DFT results

formula, symmetry, system, functional, result
VTiCN, R3m, -, GGA-PBE, electronic density of states near the Fermi level (within about 0.2 eV) 0.400 states/eV per atom; Fermi-surface average of vF 4.489 10⁵ m/s
Pt6CoNiSi8, Cm, "(001) biaxial strain, ε∥ = +3%, ε⊥ = 0", SevenNet-l3i5 (machine-learned potential), energy difference ΔE with respect to the unstrained lattice 26.56 meV atom⁻¹; mean in-plane normal stress in the tension-positive convention 9.048 GPa